First-principles data

molybdenum thermal ALD on the Mo(110) surface by alternating MoF6 and HCOOH pulses (doses: 10 Pa for 2 s then 100 Pa for 10 s, with 5 s purges) was studied in a mean-field microkinetic model on r2SCAN+rVV10//rev-vdW-DF2 (worse than guessing on published processes) (remark: this model missed its lab check; saturation is unsure, as dense layers rebuild the surface; no growth of Mo, with solid MoO2 favoured; that may be false, as this functional puts deposition too far uphill), where its net Mo growth per cycle at 100 °C equals 0.00 atoms/nm², its net Mo growth per cycle at 200 °C equals 0.00 atoms/nm², its net Mo growth per cycle at 300 °C equals 0.00 atoms/nm² and its net Mo growth per cycle at 400 °C equals 0.00 atoms/nm².
Within rev-vdW-DF2, the surface reaction TiF4(ads) + AlCl3(ads) → AlCl3F(ads) + TiF3(ads) on Al-terminated Al3Ti(110) is found to have a titanium-fluorine distance in the activated complex (bond being broken) of 2.99 angstrom, a F–Al distance in the transition state, forming bond of 2.11 angstrom, a TS imaginary mode frequency with a frozen slab (absolute value) of 106 1/cm, a q_ads(TS), net Bader charge of -3.37 e and a zero-point energy contribution to the forward activation barrier of -0.02 eV.